First-principles data

Compound & Space group & Theory & Result \\
\hline
SnCl$_4$·3H$_2$O & P2$_1$/c & r²SCAN+rVV10 & net magnetic moment 0.00 μB/atom \\
(102) Ga$_2$CuLi$_4$SbS$_8$ surface & P$\bar{4}$2m & r2SCAN & surface energy 0.59 J/m2 \\